First-principles data

r2SCAN on HSE06 geometries gives a defect pair of a substitutional germanium impurity at the aluminum site and a substitutional calcium impurity at the aluminum site in w-AlN (charge -1, spin 1/2, about C1 symmetry, nucleus: Ge with 4 N at 1.88 to 2.01 Å, part of the defect and with the most spin) (remark: this charge is never the stable one) a quadrupole coupling eQVzz/h of ⁷³Ge of 46.6 MHz and a net spin on the atom (in its Voronoi cell) of 0.281 electrons.
r2SCAN on HSE06 geometries predicts that Al on Si's site next to a vacancy of O in ZrSiO4 in I41/amd (charge 0, spin 1/2, about Cs symmetry, nucleus: Al with 3 O at 1.71 to 1.72 Å, part of the defect and with the most spin) (remark: the isotropic part lacks core polarization) has an isotropic ²⁷Al hyperfine coupling a of 305 MHz and an axial ²⁷Al hyperfine coupling b (A∥ = a + 2b) of 25.1 MHz.
PBEsol gives the C interstitial in the (011) twin boundary of TiSi₂ with the C54 structure (1 solute atom per 1.13 nm², axes chosen with a < b < c) (remark: not checked against measurements; the fracture surfaces are metastable) a Rice-Wang change in the work of separation per solute atom (negative if embrittling) (solute at its most stable site on either fracture surface) of -1.98 eV.
r2SCAN ΔSCF on r2SCAN+rVV10 geometries gives a Sn atom (bonded to 4 Cl, and to O of the surface) of intact adsorbed SnCl4 on (1̄11)-oriented monoclinic HfO₂ after surface hydroxylation (2.3 × 10¹⁴ terminal and 2.3 × 10¹⁴ bridging OH groups/cm²) (θ = 0.76 nm⁻²) (remark: its lab check passed, but had no case like this; its calibration, in a metal, may not carry over; a bond of the surface opens) a core-level Sn 3d5/2 binding energy (from the vacuum level of the adsorbate-free surface, calibrated to one measured line) of 493.02 eV.
r2SCAN on r2SCAN+rVV10 geometries predicts that the adsorbed product of the step MoO2Cl2 → MoO2Cl* + Cl* on clean, distorted cubic TaN(100) surface (θ = 0.65 nm⁻²) (remark: the thin slab distorts; the surface is metastable, as it has a lower form; the program warned about the relaxation's electronic state; the product may have lower forms) has a work function with the adsorbate of 4.53 eV.
RPBE-D3//r2SCAN+rVV10 predicts that Hf(NMe2)4 adsorbed on hydroxylated monoclinic ZrO2(001), with 7.5 bridging OH per nm² (coverage 0.93 per nm², reacted: HfC8H26N4 (with H2 from the surface, on O)) (remark: not checked against measurements; other products may be lower) has a reactive adsorption energy from the gas (negative if exothermic) of -2.90 eV.
DD-PBE0 on HSE06 geometries predicts that a defect pair of a substitutional manganese impurity at the gallium site and a substitutional aluminum impurity at the gallium site in wurtzite GaN (charge 0, spin 2, about Cs symmetry, nucleus: Ga with 4 N at 1.92 to 1.95 Å, 3.22 Å from the atom with the most spin, mean of 2 alike) has a quadrupole coupling eQVzz/h of ⁶⁹Ga of 3.00 MHz and a net spin on the atom (in its Voronoi cell) of 0.012 electrons.
r2SCAN+rVV10 gives HfO₂:Al,H (Pbcn, Al cation fraction 3.12%, H anion fraction 1.56%) (unstressed, disorder represented by a single Hf₃₁AlO₆₃H quasirandom cell) a volume per cation site of 36.16 Å³.
PBEsol at r2SCAN's lattice predicts that a substitutional sulfur impurity at the oxygen site in quartz (SiO₂) in P3₂21, no. 154 (C1-symmetric defect with net charge 0) has a mean distance from S to 2 Si neighbours (for the defect's S) of 2.082 Å.
HSE06 predicts that a defect pair of a missing magnesium atom and a substitutional fluorine impurity at the oxygen site in rock-salt MgO (charge 0, spin 1/2, about C4v symmetry, nucleus: Mg with 6 O at 2.04 to 2.15 Å, 2.15 Å from the atom with the most spin, mean of 4 alike) (remark: HSE06, which gave the structure, may spread the hole too far; the isotropic part lacks core polarization) has an isotropic ²⁵Mg hyperfine coupling a of 2.12 MHz and an axial ²⁵Mg hyperfine coupling b (A∥ = a + 2b) of -0.23 MHz.
HSE06 on r2SCAN+rVV10 geometries gives an antiparallel bilayer of Sb2Te3 in AbCaB CbAcB stacking (site letters run upward through the stack, cations lowercase and anions uppercase) (remark: not checked against measurements) a valence band maximum relative to the vacuum above (at 0.09 of the way from Γ to M) of -4.953 eV, a share of the valence band maximum on layer 1 from the bottom of 50 %, a share of the valence band maximum on layer 2 from the bottom of 50 %, a conduction band minimum relative to the vacuum above (at Γ) of -4.162 eV, a share of the conduction band minimum on layer 1 from the bottom of 48 % and a share of the conduction band minimum on layer 2 from the bottom of 52 %.
r2SCAN+rVV10//rev-vdW-DF2 predicts that the fragmentation Si₃H₈(a) → SiH₃SiH₂(a) + SiH₃(a) on (210)-oriented HfSi with silicon termination (axis convention b < c < a) (remark: the same calculation in rev-vdW-DF2 missed its lab check; an adsorbate has partly split) has an activation barrier from the adsorbed reactant of 0.07 eV.
r2SCAN predicts that an O atom (bonded to 4 In at 2.14 to 2.25 Å) in amorphous In-Ga mixed oxide with a molar In-to-Ga ratio of 2:1 (pristine, quenched model 6) (remark: such values missed their lab check; a learned potential made the glass; the sign means little, as η is near 1) has a quadrupole coupling C_Q of ¹⁷O of 1.87 MHz and a field-gradient asymmetry η of 0.95.
DD-r2SCAN predicts that Li on Zn's site next to N on O's site in InGaZnO4 in P2/m (with its cations ordered, on the O site with 2 Ga + 2 Zn neighbours at a mean 1.99 Å, net spin 1 μB at charge +3 and 2 μB at charge +2, in a metastable form at charge +2) (remark: one charge is never the lowest (negative U)) has a transition level above valence band (+3/+2) of 3.02 eV and a transition level below conduction band (+3/+2) of 1.06 eV.
optB88-vdW//rev-vdW-DF2 predicts that Hf(CH3O)(MeCp)(CH3) adsorbed on Hf/N-terminated HfN(100) (remark: the same calculation in rev-vdW-DF2 missed its lab check) has a formation energy (against Hf(s), CH4(g), H2O(g) and H2(g)) of 3.22 eV.
rev-vdW-DF2//r2SCAN+rVV10 predicts that the reaction Ga(C2H5)* + F* + C2H6(g) → Ga(C2H5)2* + HF(g) at the added Ga atom (originally bonded to 6 F) on GaF₃(011̄2) + 1 GaF₃ unit (simulation cell with a 2.01 nm² cross-section parallel to the surface) (remark: not checked against measurements) has a reaction energy of the ligand's uptake of 1.02 eV.
PBEsol on HSE06 geometries gives a substitutional copper impurity in diamond-cubic Ge in Fd3̄m, no. 227 (at the measured lattice, charge 0, spin 1/2, about Cs symmetry, nucleus: Ge with 1 Cu at 2.30 Å and 3 Ge at 2.45 Å, 2.3 Å from the atom with the most spin) (remark: probably depends on the cell's size; sensitive to the k-mesh; rough, as it's sensitive to the k-mesh; the isotropic part lacks core polarization) an isotropic ⁷³Ge hyperfine coupling a of 2.64 MHz and an axial ⁷³Ge hyperfine coupling b (A∥ = a + 2b) of 0.19 MHz.
rev-vdW-DF2 predicts that the reaction SiCl2N(CH3)2* → SiClN(CH3)2* + Cl* on Co/Si-terminated CoSi2(110) (remark: not checked against measurements) has a reaction energy (each species adsorbed separately) of 0.14 eV.
harmonic transition-state theory on r2SCAN+rVV10//rev-vdW-DF2 predicts that the reaction RhCl(CO)2* → RhCl(CO)* + CO* on Si-terminated MnP-type RhSi(011) (axes b < a < c) precovered with 7.6 Cl per nm² (1.58 nm² cell) (remark: the same calculation in rev-vdW-DF2 missed its lab check on clean surfaces' barriers; the layer rearranges into a higher form than its reference, and a lower one may exist; any barrier to entering the layer is left out; may be too fast, as any rise to the separated fragments isn't counted) has a log10 of the reaction probability per collision from the gas (300 °C, if the layer doesn't block it) of 0.0.
r2SCAN gives an In atom (bonded to 7 O at 2.10 to 2.38 Å) in am-In₂O₃ (pristine, quenched model 6) (remark: such values missed their lab check, which had only other elements; a learned potential made the glass) a quadrupole coupling C_Q of ¹¹⁵In of 158 MHz and a field-gradient asymmetry η of 0.47.
LAK on r2SCAN geometries gives a Ga atom (neighbours O at 1.81, 1.85 and 1.88 Å; H at 1.56 Å; nearest metal Ga at 3.08 Å; 1.56 Å from the defect) at an O vacancy holding one H (charge 0; as H on metal; the missing O was bonded to 3 Ga; nearest metals Ga at 1.9 Å, Ga at 2.1 Å, Ga at 2.3 Å, Ga at 3.1 Å and Ga at 3.1 Å) in am-Ga₂O₃ (remark: a learned potential made the glass; this form is never the stable one in HSE06) a net s spin on the atom (in its PAW sphere) of 0.021 electrons, a net p spin on the atom (in its PAW sphere) of 0.019 electrons and a net d spin on the atom (in its PAW sphere) of 0.000 electrons.
r2SCAN+rVV10 gives the reaction Si-O + H2 → Si-H + H-O of one molecule with one Si-O bond in Al₂SiO₅ in non-crystalline form (single site chosen for a low-energy product: bond length 1.61 Å, Si under attack bound to 4 O, departing O bound to 1 Si and 1 Al with a bond angle of 113°) (remark: this method missed its lab check on reaction energies; a learned potential made the glass; other bonds change too; the search is unsure in glasses with a metal) a reaction energy (from the free gas and the empty glass, negative if favourable) of 0.47 eV.
PBEsol gives the Σ3 (111)[1-10] symmetric tilt grain boundary in fcc Au (pulled along its normal at 0 K with the lateral lattice held, 12-site bicrystal 2.9 Å across at its narrowest with boundaries 14 Å apart, 450 eV cutoff) (remark: not checked against measurements; usually a few % past an instability) an ideal tensile strength (the highest normal stress) of 15.0 GPa.
rev-vdW-DF2//r2SCAN+rVV10 gives adsorbed CF₂ on amorphous Ta₂O₅ at an OH coverage of 4.7 groups per nm² (coverage 0.79 per nm², reacted: CHF2 (with H from the surface, on O)) (remark: not checked against measurements; one small patch, and a learned potential made the glass; the surface is metastable, as it has a lower form; other products may be lower) a reactive adsorption energy from the gas (negative if exothermic) of -3.26 eV.